SnCu (P63/mmc), on the lattice of AlCu by DFT-LDA -> density of states within about 0.2 eV of the Fermi energy 0.406 states/eV per atom, mean Fermi speed 9.719 10⁵ m/s
LuAuGe (P63mc), at 4 GPa by r2SCAN meta-GGA (remark: doubtful) -> density of states within about 0.2 eV of the Fermi energy 0.104 states/eV per atom